{"compound": "GeBi2SeTe3", "space_group": "R3m", "system": "biaxial ε_∥ = +3.6%, (11-20) plane", "method": "GFN1-xTB (tight binding)", "lowest optical phonon at the zone centre (negative if imaginary) [cm⁻¹]": 25.05}
{"compound": "Nb2Mo2CN3", "space_group": "Pm", "method": "PBEsol", "volume [Å³/atom]": 10.4}
{"compound": "Fe4Ir", "space_group": "I4/m", "system": "+2% uniaxial strain parallel to [110]", "method": "r²SCAN", "volume [Å³/atom]": 12.5}
{"compound": "NiSb2", "space_group": "Pnnm", "method": "HSE06", "theoretical band gap [eV]": 0.00}
{"compound": "Na2TaBiO6", "space_group": "R3", "system": "under biaxial strain of +1.6% in the (10-10) plane, other dimensions fixed", "method": "r²SCAN", "energy relative to the unstrained cell [meV/atom]": 6.190, "mean in-plane stress, positive in tension [GPa]": 4.825}
{"compound": "ordered Cd0.5Zn0.5Se0.5Te0.5", "space_group": "I212121", "method": "PET-MAD-S 1.6+D3(BJ) (machine-learned potential)", "remark": "doubtful", "mean lattice thermal conductivity at 300 K [W/(m K)]": 4.908, "mean lattice thermal conductivity at 300 K with a single isotope of each element [W/(m K)]": 4.994}
{"compound": "ordered AlP0.5Sb0.5", "space_group": "P-4m2", "system": "biaxial ε_∥ = +1%, (110) plane", "method": "optPBE-vdW", "volume [Å³/atom]": 25.6}
{"compound": "Ta3Mo", "space_group": "P2/m", "method": "HSE06", "density of states within about 0.2 eV of the Fermi level [states/eV per atom]": 0.864, "mean Fermi velocity [10⁵ m/s]": 4.953}
{"compound": "V2AgCu", "space_group": "P4mm", "method": "SOGGA11", "lowest optical phonon at the zone centre (negative if imaginary) [cm⁻¹]": 134.7}
{"compound": "ordered Ba0.5Sr0.5AgP", "space_group": "P-3m1", "system": "biaxial ε_∥ = -1.2%, (0001) plane", "method": "r²SCAN", "energy relative to the unstrained cell [meV/atom]": 3.470, "mean in-plane stress, positive in tension [GPa]": -1.916}
{"compound": "chalcopyrite BeGeN2", "method": "PBEsol", "bulk modulus [GPa]": 202}
{"compound": "Ag2HgGeS4", "space_group": "I-42m", "system": "-1% biaxial strain in the (001) plane", "method": "PBEsol", "remark": "without LO-TO splitting", "highest zone-center phonon [cm-1]": 369}
{"compound": "Hf4InC2As", "space_group": "P-6m2", "method": "MACE-MPA-0 (machine-learned potential)", "elastic constant C44 [GPa]": 97.38, "Poisson's ratio (Hill average)": 0.256, "longitudinal speed of sound in a polycrystal [km/s]": 4.764, "transverse speed of sound in a polycrystal [km/s]": 2.727, "elastic Debye temperature [K]": 352.0}
{"compound": "ordered In0.6Al0.4P0.8Sb0.2", "space_group": "R3m", "method": "PBEsol", "remark": "without LO-TO splitting", "highest zone-center phonon [cm-1]": 425}
{"compound": "BaAl5", "space_group": "P6/mmm", "method": "HSE06", "formation energy [eV/atom]": -0.15}
{"compound": "TaTiPd2Cu2Al2", "space_group": "P-4m2", "method": "WC", "remark": "doubtful: it includes the strain energy of another functional's geometry", "formation energy [eV/atom]": -0.44}